LAK on r2SCAN geometries run on a-GaZnO (Ga:Zn = 1:1), Zn atom (bonded to 4 O; 3.18 Å from the defect) at interstitial H (charge +1; as a hydroxyl; nearest metals Ga at 2.4 Å, Zn at 2.6 Å, Zn at 2.9 Å, Ga at 3.2 Å and Zn at 3.2 Å) (remark: such values missed their lab check; a learned potential made the glass; includes a lasting rearrangement of the glass) finished: nuclear quadrupole coupling constant C_Q of ⁶⁷Zn = 41.7 MHz
r²SCAN run on amorphous In-Zn oxide (In:Zn = 1:2), Zn atom (bonded to 4 O at 1.97 to 2.07 Å), defect-free, quenched sample 3 (remark: such values missed their lab check; a learned potential made the glass) finished: nuclear quadrupole coupling constant C_Q of ⁶⁷Zn = 19.8 MHz, EFG tensor asymmetry = 0.41
HSE06 on r2SCAN geometries run on a-InGaZnO4 cooled at a rate of 3 × 10¹² K/s, Zn atom (bonded to 4 O; 2.86 Å from the defect) at interstitial H (charge +1; as a hydroxyl; nearest metals Ga at 2.3 Å, Ga at 2.6 Å, In at 2.8 Å, Zn at 2.9 Å and In at 3.0 Å) (remark: such values missed their lab check; a learned potential made the glass; includes a lasting rearrangement of the glass) finished: nuclear quadrupole coupling constant C_Q of ⁶⁷Zn = 34.6 MHz
r²SCAN run on a-InZnO (In:Zn = 1:5), Zn atom (bonded to 3 O and 1 H; to 4 O without the defect; 1.81 Å from the defect) at an O vacancy holding one H (charge -1; as H on metal; the missing O was bonded to 2 In and 2 Zn; nearest metals Zn at 1.8 Å, Zn at 2.0 Å, In at 2.3 Å, In at 2.7 Å and Zn at 3.4 Å) (remark: such values missed their lab check; a learned potential made the glass; it may ionize in a larger cell; metals trap two of the electrons, and in HSE06 such forms are almost never as stable as charge +1) finished: nuclear quadrupole coupling constant C_Q of ⁶⁷Zn = 23.7 MHz, EFG tensor asymmetry = 0.27
HSE06 on r2SCAN geometries run on a-GaZnO (Ga:Zn = 2:1), Zn atom (with a share of the trapped electrons; neighbours O at 2.06, 2.09 and 2.10 Å; nearest metal Ga at 2.41 Å; 1.31 Å from the defect) at an O vacancy (charge 0; the missing O was bonded to 2 Ga and 1 Zn; nearest metals Zn at 1.3 Å, Ga at 1.6 Å, Ga at 2.8 Å, Ga at 3.2 Å and Ga at 3.5 Å) (remark: such values missed their lab check; a learned potential made the glass; includes a lasting rearrangement of the glass) finished: nuclear quadrupole coupling constant C_Q of ⁶⁷Zn = -19.4 MHz, EFG tensor asymmetry = 0.36
HSE06 on r2SCAN geometries run on a-InGaZnO (In:Ga:Zn = 5:1:3), Zn atom (bonded to 4 O; 3.78 Å from the defect) at an O vacancy holding one H (charge -1; as H on metal; the missing O was bonded to 2 In and 2 Zn; nearest metals Zn at 1.7 Å, Zn at 2.0 Å, In at 2.3 Å, In at 2.4 Å and Ga at 3.5 Å) (remark: such values missed their lab check; a learned potential made the glass; it may ionize in a larger cell; metals trap two of the electrons, and in HSE06 such forms are almost never as stable as charge +1) finished: nuclear quadrupole coupling constant C_Q of ⁶⁷Zn = -35.7 MHz
LAK on r2SCAN geometries run on a-InGaZnO (In:Ga:Zn = 1:3:6), Zn atom (bonded to 4 O; 4.00 Å from the defect) at an O vacancy (charge 0; the missing O was bonded to 1 In, 1 Ga and 2 Zn; nearest metals In at 1.6 Å, Ga at 1.9 Å, Zn at 2.1 Å, Zn at 2.1 Å and Zn at 3.5 Å) (remark: such values missed their lab check; a learned potential made the glass) finished: nuclear quadrupole coupling constant C_Q of ⁶⁷Zn = 27.2 MHz
HSE06 on r2SCAN geometries run on a-InGaZnO (In:Ga:Zn = 3:2:1), Zn atom (bonded to 4 O; 3.37 Å from the defect) at interstitial H (charge -1; as a hydroxyl; nearest metals Ga at 2.4 Å, Ga at 2.5 Å, In at 2.6 Å, In at 2.9 Å and Ga at 3.3 Å) (remark: such values missed their lab check; a learned potential made the glass; metals trap two of the electrons, and in HSE06 such forms are almost never as stable as charge +1) finished: nuclear quadrupole coupling constant C_Q of ⁶⁷Zn = 29.3 MHz